- SiO2 on InGaZnO4 (both amorphous), O vacancy (charge +2; 3.0 Å into the amorphous SiO2 from the interface; nearest its centre are O at 2.5 Å, O at 2.6 Å and Si at 2.7 Å) in a stack: PBEsol on HSE06 geometries (remark: atoms' shifts narrowly missed their lab check; one small model of the interface; includes a wider rearrangement of the stack; atoms move off their sites) initial-state Si 2p BE with the defect minus that without it, for one atom 3.4 Å from the defect center 0.58 eV, initial-state O 1s BE with the defect minus that without it, for one atom 3.4 Å from the defect center 0.81 eV, initial-state Si 2p core-electron binding energy shift (ΔCEBE) induced by the defect on one atom lying 3.5 Å from its centre, the lower in value of 2 classes at that radius 0.47 eV, initial-state Si 2p core-electron binding energy shift (ΔCEBE) induced by the defect on one atom lying 3.5 Å from its centre, the higher in value of 2 classes at that radius 0.55 eV, initial-state O 1s BE with the defect minus that without it, for one atom 3.6 Å from the defect center 0.71 eV